{"compound": "(2×2)-O/Ru(0001) (0.25 ML, hcp hollow)", "system": "surface Ru atom (bonded to 9 Ru, and to Cl of the adsorbate; 1.2 Å below the adsorbate-free surface's top heavy atom; one of 2 alike) beside intact adsorbed HfCp2Cl2, adsorption density 0.99 nm⁻²", "method": "PBEsol ΔSCF on r2SCAN+rVV10 geometries", "remark": "its lab check passed, but had no case like this", "Ru 3d5/2 binding energy (referenced to the Fermi level, calibrated to one measured line) [eV]": 279.72, "Ru 3d5/2 chemical shift referenced to the substrate's own Ru 3d5/2 line [eV]": -0.28}
{"compound": "pristine RuAl (110) facet", "system": "surface Ru atom (bonded to 6 Al and 4 Ru, and to Cl of the adsorbate; 0.1 Å above the adsorbate-free surface's top heavy atom; one of 2 alike) beside intact adsorbed BCl3, adsorption density 1.00 nm⁻²", "method": "RPBE ΔSCF on r2SCAN+rVV10 geometries", "remark": "its lab check passed, but had no case like this; its calibration, in a metal, may not carry over; at best metastable, as a reacted form is lower", "Ru 3d5/2 binding energy (referenced to the Fermi level, calibrated to one measured line) [eV]": 278.71}